How well do first-principles methods describe CaAl9ZrO15(BO3) (P63/m)?

Density: calculated: DFT-r2SCAN 4.01 g/cm³ | measured: 4.01 g/cm³ (painite, printed as specific gravity); 4 g/cm³ (painite, single crystal)